Computed values

Q: What does r²SCAN give for FeIr7 in Fm-3m?
A: The compression modulus is 345 GPa.

Task: estimate the r²SCAN result for Ni6O7 in P-1.
Answer: compression modulus 182 GPa

Task: estimate the r2SCAN+rVV10 result for K2NaAs in P63/mmc.
Answer: mean atomic volume 32 Å³/atom

Q: What does r²SCAN give for La2AgAuCd(221) in Cmmm?
A: The workfunction is 3.1 eV.

Q: What does r2SCAN+rVV10 give for the (001) surface of SeI3 in C2/m?
A: The specific surface energy is 0.1 J m-2.

Task: estimate the HSE06+D3 result for CrO(PO4) in Pnma.
Answer: formation enthalpy -2.0 eV per atom

Task: estimate the r²SCAN result for TaNiPt2 in I4/mmm.
Answer: compression modulus 276 GPa

Task: estimate the LDA against the same mixture relaxed again result for Sc3RhC4 in C2/m (compare: mixture).
Answer: E(compound) − E(competing-phase mixture) in DFT-LDA -72 meV per atom

Task: estimate the r²SCAN result for Cu2InAlSeS3 in P1.
Answer: formation enthalpy -0.8 eV per atom

Task: estimate the HSE result for Li4Fe3GaO8 in R-3m.
Answer: calculated E_gap 2.8 eV

Task: estimate the r2SCAN+rVV10 result for Bi3In2Se7I(001) in Pnma.
Answer: ionization potential 5.8 eV

Q: What does r²SCAN give for Mn7AuN2 in P4/mmm?
A: The mean atomic volume is 13 Å³/atom.